First-principles data

Compound  Symmetry  System  Functional  Upper cut-off frequency enclosing 50% of the integrated spectral thermal conductivity κ(ω) for 100 nm grains [1/cm]  Upper cut-off frequency enclosing 90% of the integrated spectral thermal conductivity κ(ω) for 100 nm grains [1/cm]
monoclinic Mn2 O8 Pd3  #12  at a temperature of 300 K  r²SCAN+U  84  196
trigonal Ge1 In1 Ir1 O6  #163  at a temperature of 300 K  DFT-r2SCAN  89  195
tetragonal O1 Sr2 Te1  #129  at a temperature of 300 K  r²SCAN+rVV10  68  162
rhombohedral Cd4 Te5 Zn1  #160  at a temperature of 300 K  r²SCAN+rVV10  34  89
orthorhombic Al2 Ba1 Se2 Te2  #66  at a temperature of 600 K  r²SCAN+rVV10  39  317
orthorhombic Cl5 Dy3 S2  #62  at a temperature of 300 K  DFT-r2SCAN  45  144
SrGeN2  C2/c  at 600 K  DFT-r2SCAN  93  317
orthorhombic Li3 Na1 Si6  #62  at a temperature of 600 K  DFT-r2SCAN  75  175
monoclinic As1 Ge1 Na1 O5  #15  at a temperature of 600 K  DFT-r2SCAN  88  330
Rb2NaMnO4  P21/m  at 300 K  r²SCAN+U  47  264
MnO2  I4/m  at 300 K  r²SCAN+U  167  333
monoclinic Er1 F1 O3 Se1  #14  at a temperature of 300 K  DFT-r2SCAN  57  212
orthorhombic Ca1 O4 Ru1  #60  at a temperature of 600 K  DFT-r2SCAN  69  279
tetragonal O1 Pr1 Sb1 Zn1  #129  at a temperature of 600 K  DFT-r2SCAN  65  372
orthorhombic Be1 S2 Zn1  #33  at a temperature of 300 K  DFT-r2SCAN  74  224
monoclinic Ba2 K3 S6 U1  #12  at a temperature of 300 K  r²SCAN+rVV10  47  229